Simulation summary

Q: What does optPBE-vdW give for FeB-type hafnium monosilicide (sheared by +2.25% between the [010] and [100] axes)?
A: The N(E) within ~0.2 eV of E_F is 0.228 states/eV per atom, the elastic strain energy is 3.820 meV atom⁻¹ and the σ_shear is 3.145 GPa.

Q: What does DFT-LDA give for hexagonal Sb2Te [P-3m1] (under uniaxial strain of +1.6% in the [1-100] direction)?
A: The N(E) within ~0.2 eV of E_F is 0.091 states/eV per atom, the elastic strain energy is 1.257 meV atom⁻¹ and the uniaxial stress (+ tensile, − compressive) is 0.822 GPa.

Task: estimate the DFT-LDA result for RuRhAl [Cmcm].
Answer: N(E) within ~0.2 eV of E_F 1.031 states/eV per atom

Task: estimate the HSE06 hybrid DFT result for TiPTe [Immm] (lattice parameters set to TiPSe values).
Answer: N(E) within ~0.2 eV of E_F 0.074 states/eV per atom

Task: estimate the r2SCAN meta-GGA result for CoSrSi6 [P4/mmm].
Answer: N(E) within ~0.2 eV of E_F 0.246 states/eV per atom

Q: What does r²SCAN-L give for AgCu3SnMg [R3m]?
A: The N(E) within ~0.2 eV of E_F is 0.167 states/eV per atom.

Task: estimate the LDA+U+SOC result for Y3MgO [Pm-3m].
Answer: N(E) within ~0.2 eV of E_F 0.653 states/eV per atom

Task: estimate the DFT-LDA result for ZrMo5 [Cmmm].
Answer: N(E) within ~0.2 eV of E_F 0.504 states/eV per atom

Task: estimate the r²SCAN+rVV10 result for NiCoZrHf [Amm2] (+2% (001) biaxial strain).
Answer: N(E) within ~0.2 eV of E_F 0.748 states/eV per atom, mean carrier speed at the Fermi energy 3.189 10⁵ m/s, elastic strain energy 4.470 meV atom⁻¹ and average in-plane stress (σ_xx + σ_yy)/2 (tensile > 0) 2.158 GPa

Task: estimate the optB86b-vdW result for Au2Br3Cl [Pm] (external pressure of 2 GPa).
Answer: N(E) within ~0.2 eV of E_F 0.734 states/eV per atom

Q: What does rVV10 give for Sn2HfSe6 [R-3]?
A: The N(E) within ~0.2 eV of E_F is 0.291 states/eV per atom.

Task: estimate the DFT-LDA result for Zr2N2Te [P63/mmc].
Answer: N(E) within ~0.2 eV of E_F 0.119 states/eV per atom

Q: What does r2SCAN meta-GGA give for Rh3W [P63/mmc]?
A: The N(E) within ~0.2 eV of E_F is 0.727 states/eV per atom.

Task: estimate the HSE06 hybrid DFT result for Ga4LaCa [Imm2].
Answer: N(E) within ~0.2 eV of E_F 0.391 states/eV per atom, shear modulus (VRH average) 36.73 GPa, Hill Young's modulus E_H 91.19 GPa, Poisson's ratio (Voigt–Reuss–Hill average) 0.241, longitudinal acoustic velocity (polycrystalline average) 4.360 km s⁻¹ and transverse sound velocity v_t of the polycrystalline aggregate 2.546 km s⁻¹

Q: What does LDA+SOC give for Ag2Si [P4/nmm]?
A: The N(E) within ~0.2 eV of E_F is 0.409 states/eV per atom.

Task: estimate the MS0 result for Rh2Ir7 [P-31m].
Answer: N(E) within ~0.2 eV of E_F 0.919 states/eV per atom

Task: estimate the WC result for BiTl3Te4 [I4/mmm].
Answer: N(E) within ~0.2 eV of E_F 0.502 states/eV per atom

Q: What does AM05 give for W5AlTa4 [P4/mmm]?
A: The N(E) within ~0.2 eV of E_F is 0.735 states/eV per atom.

Q: What does GGA-PBEsol give for AuCa2 [I4/mmm] (lattice parameters set to Ca2Rh values) (remark: doubtful)?
A: The N(E) within ~0.2 eV of E_F is 0.687 states/eV per atom.

Q: What does rVV10+SOC give for FeMnSe2 [P-4m2] (remark: doubtful: the run may have ended in a false, metastable or unconverged electronic or spin state)?
A: The N(E) within ~0.2 eV of E_F is 0.723 states/eV per atom and the largest single-site spin moment (m_max) is 1.906 μB.

Task: estimate the AM05 result for In4Au2Cu [R-3m].
Answer: N(E) within ~0.2 eV of E_F 0.388 states/eV per atom

Task: estimate the r²SCAN+SOC result for CdPt5 [C2/m].
Answer: N(E) within ~0.2 eV of E_F 0.962 states/eV per atom

Q: What does SCAN+rVV10 give for Al2Ag2Mg [C2/m] (external pressure of 1.5 GPa)?
A: The N(E) within ~0.2 eV of E_F is 0.255 states/eV per atom.

Q: What does GGA-PBEsol give for La2Al [C2/c]?
A: The N(E) within ~0.2 eV of E_F is 1.182 states/eV per atom, the direction-averaged Drude plasma frequency is 3.552 eV and the directionally averaged resistivity–mean free path product is 14.48 10⁻¹⁶ Ω m².